* Zn3BeS4 [R3m]: GW (G₀W₀@r²SCAN) computed energy band gap 4.18 eV
* Sc5Ir2Au2 [Cmce]: r²SCAN computed energy band gap 0.00 eV